Computed values

When HoNi2Al5 in Immm is calculated with revTPSS, the volume is 16 Å³ per atom.
When LaRu₄Ge₆ in I4̄2m is calculated with r2SCAN, the net moment is 0.0 μB per atom.
When LaRhGa₃ in I4mm is calculated with r2SCAN, the volume is 20 Å³ per atom.
We ran r2SCAN on a dilute V solute in GaTi3N2 in P63/mmc and found that its heat of solution of V is -0.42 eV, its heat of solution of V at saturation is 0.05 eV and its change of volume by one atom of V is -2.4 Å³.
When Ba₄HfO₆ in R3̄c is calculated with r2SCANh, the net moment is 0.0 μB per atom.
When the (100) surface of SmBiS₃ in Pnma is calculated with r2SCAN+rVV10, the surface energy is 0.5 J/m².
When the (332) surface of Ti₂Ge in I4/mcm is calculated with r2SCAN, the work function is 4.2 eV.
When interstitial Zn in Ti8ON3 in C2/m is calculated with r2SCAN, the voltage for one added Zn atom is -1.25 V, the volume that one added Zn atom takes up is 15.4 Å³ and the change of the cell's net moment with one Zn atom added is 0.00 μB.
When Zr₂Fe₃Si in P6₃/mmc is calculated with r2SCAN, the elongation of the equilibrium shape is 1, the flatness of the equilibrium shape is 1.01, the share of the equilibrium shape on its main form of face is 32 %, the mean surface energy of the equilibrium shape is 2.35 J/m², the formation energy of a 5 nm particle is -0.193 eV per atom and the sphericity of the equilibrium shape is 0.98.
When PdHfF₆ in R3̄ is calculated with r2SCAN+rVV10, the bulk modulus is 27 GPa.
When the (015) surface of Sc₃Cu₄Ga₄ in Immm is calculated with r2SCAN, the work function is 4.1 eV.
When Ag8Zn4In in C2/m is calculated with r2SCAN, the shear modulus is 25 GPa and the Young's modulus is 70 GPa.
We ran a model fitted to full electron-phonon transport (PBEsol, on bands fitted to HSE06's) on BeAl2SiN4 in I-42m (carriers: electrons) and found that its best power factor with electrons, as a mean over directions, by a model fitted to full matrix elements is 22 μW/(cm K²).
We ran r2SCAN+rVV10 on sanbornite (BaSi₂O₅) and found that its net moment is 0.0 μB per atom.
When NbCoSn in F-43m is calculated with r2SCAN, the net moment is 0.0 μB per atom.
We ran RPBE on the (001) surface of Ge₅SbTe₇ in Cm (remark: relaxed again to a c axis 14% longer than its try's) and found that its adsorption energy of CO by RPBE is -0.01 eV, its adsorption energy of COOH by RPBE is 0.21 eV and its adsorption energy of CO less that of COOH by RPBE is -0.22 eV.
We ran r2SCAN on the (011) surface of BaAl₄S₇ in Pmn2₁ (remark: may be polar) and found that its surface energy is 0.6 J/m².
When the (101̄2) surface of Sc₄AsTe₃ in P6₃/mmc is calculated with r2SCAN+rVV10, the work function is 3.3 eV.
We ran r2SCAN on LBO (LiB₃O₅) and found that its bulk modulus is 88 GPa.
When In₂Ti₂O₇ in Fd3̄m is calculated with HSE06, the bulk modulus in HSE06 is 211 GPa, the shear modulus in HSE06 is 65 GPa and the Young's modulus in HSE06 is 178 GPa.
When the (001) surface of TaMo₃B₂C₂ in Amm2 is calculated with r2SCAN, the adsorption energy of N by r2SCAN is -0.05 eV.
When OsZn8Ge7As12P4 in P1 is calculated with r2SCAN, the density is 5.36 g/cm³, the energy above competing phases is 75 meV/atom and the cohesive energy is 3.16 eV/atom.
We ran a learned potential (on structures that it relaxed and DFT didn't) on MnZrO₃ in R3̄ (ion: O, by: vacancy, directions: 3) and found that its migration barrier for O by vacancies in all three directions, by a learned potential is 0.92 eV.
When the (111) surface of VFe₄ in Fmmm is calculated with r2SCAN, the work function is 4.2 eV.
When TiFe₂Co₅ in Pbam is calculated with r2SCAN, the net moment is 1.6 μB per atom.
When SiSe in Pmna is calculated with r2SCAN, the density is 3.19 g/cm³, the energy above competing phases is 62 meV/atom and the cohesive energy is 3.93 eV/atom.
We ran r2SCAN on YInO3 in P63cm and found that its density is 5.96 g/cm³, its energy above competing phases is 4 meV/atom and its cohesive energy is 5.85 eV/atom.
When AlHf4N3 in P63/mmc is calculated with PBEsol, the shear modulus is 132 GPa and the Young's modulus is 327 GPa.
When the (103) surface of Zr₂Si in I4/mcm is calculated with r2SCAN+rVV10, the surface energy is 2.5 J/m².
We ran r2SCAN on NaCuO2 in C2/m and found that its energy of formation is -1.2 eV per atom.
When MgTiN₂ in R3̄m (NM calculation) is calculated with r2SCAN, the density is 4.26 g/cm³ and the cohesive energy is 5.56 eV/atom.
We ran r2SCAN on Nb₂Co₃Ga in P6₃/mmc and found that its root-mean-square Fermi velocity is 2.45 10⁵ m/s, its plasma frequency along a is 2.35 eV, its plasma frequency along b is 2.35 eV and its plasma frequency along c is 3.60 eV.